Calculated properties

Compound  Symmetry  System  Method  Remark  Result  measured
ZnIn2SnO6  P-6m2  -  DFT-PBEsol  -  volume per atom 12.7 A^3/atom  -
Ta₂NbGe₆  C222, No. 21  +1% (010) biaxial strain  PET-OMat-S (machine-learned potential)  -  volume per atom 16.7 A^3/atom  -
TiVO4  I-4m2  started as Imm2  DFT (LDA)  -  enthalpy of formation -3.06 eV atom⁻¹  -
α-SnS  Pnma  -  DFT-r2SCAN  -  calculated VBM–CBM gap 1.00 eV  band gap = 1.1 eV
Pb₂NiMoO₆  Fm-3m, No. 225  -  DFT-PBE  -  net magnetization 0.20 μB per atom  -
In2Ga3NAs4  R3m  -  DFT-PBE  -  density of states within about 0.2 eV of the Fermi energy 0.107 states/eV per atom  -
In₂GaAlS₅O  Cm, No. 8  -  HSE06@PBE  -  calculated smallest valence-to-conduction band gap at the same k-point 1.597 eV  -
KMoIn2F6  Fm-3m  -  DFT-r2SCAN  -  calculated VBM–CBM gap 0.92 eV  -
GdPtSb  F-43m, No. 216  -  DFT-r2SCAN  without LO-TO splitting  ω_max(Γ) 151 1/cm  -
Ti3VSi2Ge2  Pmmm  -1.6% biaxial strain in the (001) plane  DFT-r2SCAN  -  lattice parameter a 3.522 Å; lattice parameter b 4.367 Å; c 7.585 Å; ρ 5.636 g/cm3; mean nearest-neighbour distance 2.575 Å; min. V–1NN distance 2.552 Å  -
K2IBr  P4/mmm  -  DFT (LDA)  -  me* 0.31 m₀  -
MgHg₂BeS₄  P3m1, No. 156  -  DFT-PBEsol  doubtful: the gap is so narrow that the bands may be inverted  mh* (harmonic average over directions) 0.273 m₀  -